Calculated properties

| compound | symmetry | case | functional | remark | result |
|---|---|---|---|---|---|
| beta-Si₃N₄ | - | mercury at the silicon position (Hg(Si)), charge 0, spin 1, about Cs symmetry, nucleus: N with 2 Si at 1.73 Å and 1 Hg at 2.16 Å, with the most spin | PBEsol on HSE06 geometries | - | a_iso(¹⁴N) 8.84 MHz; ¹⁴N anisotropic hyperfine constant b (A∥ = a + 2b) 12.8 MHz; ¹⁴N NQCC 2.60 MHz; atomic spin population (Voronoi partitioning) 0.572 electrons |
| h-BN | P6₃/mmc, #194 | magnesium–hydrogen complex (Mg(B)–Hᵢ), at the measured lattice, charge +1, spin 1/2, about C1 symmetry, nucleus: N with 2 B at 1.44 Å and 1 Mg at 2.00 Å, with the most spin | DD-PBE0 on HSE06 geometries | - | a_iso(¹⁴N) 34.4 MHz; ¹⁴N anisotropic hyperfine constant b (A∥ = a + 2b) 30.4 MHz; ¹⁴N NQCC 3.62 MHz; atomic spin population (Voronoi partitioning) 0.585 electrons |
| wurtzite AlN | P63mc | Mg on Al's site next to Ti on Al's site, charge -1, spin 1/2, about Cs symmetry, nucleus: N with 2 Al at 1.84 Å, 1 Ti at 1.90 Å and 1 Mg at 2.07 Å, 1.9 Å from the atom with the most spin | r2SCAN on HSE06 geometries | in a test radical the isotropic part was over 25% off the all-electron value | a_iso(¹⁴N) -3.80 MHz; ¹⁴N anisotropic hyperfine constant b (A∥ = a + 2b) -0.50 MHz |
| wurtzite GaN | P63mc | K on Ga's site, charge 0, spin 1, about Cs symmetry, nucleus: N with 4 Ga at 1.92 to 1.96 Å, 2.84 Å from the atom with the most spin, mean of 2 alike | PBEsol on HSE06 geometries | - | a_iso(¹⁴N) 1.37 MHz; ¹⁴N anisotropic hyperfine constant b (A∥ = a + 2b) 1.39 MHz; ¹⁴N NQCC -0.17 MHz; atomic spin population (Voronoi partitioning) 0.051 electrons |
| HfO₂ | Pca2₁, #29 | aluminum–nitrogen complex (Al(Hf)–N(O)), charge +1, spin 1/2, on the O site with 3 Hf at a mean 2.10 Å, about C1 symmetry, nucleus: N with 1 O at 1.41 Å, 1 Al at 1.93 Å and 1 Hf at 2.34 Å, part of the defect and with the most spin | r2SCAN on HSE06 geometries | the electron may be partly the host's own; in a test radical the isotropic part was over 25% off the all-electron value | a_iso(¹⁴N) 59.5 MHz; ¹⁴N anisotropic hyperfine constant b (A∥ = a + 2b) 42.6 MHz |